First-principles data

crystal  system  functional  remark  result
V_O near the a-HfO<sub>2</sub>/a-In<sub>3</sub>GaZn<sub>2</sub>O<sub>8</sub> interface  6.4 Å into the amorphous In3GaZn2O8 from interface 1, at a site bonded to 1 Ga + 2 In + 1 Zn  HSE06  one site in one model; not converged with the cell's size; a lower structure may be missing; this method missed its lab check  effective electron correlation energy, U_eff, of the defect in charge state +1 -1.81 eV
O interstitial in amorphous In<sub>2</sub>O<sub>3</sub>  at a site where it rests at charge 0 as a peroxide ion, with O bonded to In at 2.16 Å, In at 2.22 Å, and O bonded to In at 2.11 Å, In at 2.33 Å, In at 2.53 Å  HSE06 (relaxed in HSE06)  a learned potential made the glass; not checked against measurements, and a related check on crystals missed; one site in one model  defect correlation energy U_eff -0.72 eV
N on O's site in amorphous In-Ga oxide (In:Ga = 1:2)  at an O site originally bonded to Ga at 1.83 Å, In at 2.06 Å, In at 2.15 Å  HSE06 (relaxed in HSE06)  a learned potential made the glass; not checked against measurements, and a related check on crystals missed; one site in one model  defect correlation energy U_eff -1.11 eV
a Si vacancy near the interface of pseudomorphic Si0.75Ge0.25 on Si(001)  7.6 Å into the Si0.75Ge0.25 from interface 1, at a site bonded to 1 Ge + 3 Si  r2SCAN  one site in one model; the same calculation in HSE06 missed its lab check  effective electron correlation energy, U_eff, of the defect in charge state +1 0.04 eV; effective electron correlation energy, U_eff, of the defect in charge state 0 0.55 eV; effective electron correlation energy, U_eff, of the defect in charge state -1 0.20 eV